Calculated properties

Calculations on polar orthorhombic (Pca21) Hf₀.₅Zr₀.₅O₂ with Lu on 6.25% of the cation sites and compensating vacancies on 1.56% of the O sites (coherent with the (001) plane of the polar phase at 0% biaxial strain, in its own most stable orientation, one SQS supercell (Hf₁₅Zr₁₅Lu₂O₆₃)) with r²SCAN+rVV10 yield an effective number of nearest neighbors of Lu of 6.3, a mean bond length around Lu of 2.217 Å, an effective number of nearest neighbors of Hf of 6.7, a mean bond length around Hf of 2.131 Å, an effective number of nearest neighbors of Zr of 6.6 and a mean bond length around Zr of 2.142 Å. With BEEF-vdW on rev-vdW-DF2 geometries, we obtain for an ordered monolayer of the alkyne C8H6 (R-C≡CH → RCC* + ½ H2, R = phenyl) on (111) face of bare silver (remark: not checked against measurements; a small difference, which magnifies errors) a grafting energy per additional molecule between grafting densities of 3.47 and 3.97 nm⁻² (negative = favourable) of -0.2 eV and a grafting energy per additional molecule between grafting densities of 3.97 and 4.63 nm⁻² (negative = favourable) of -0.5 eV.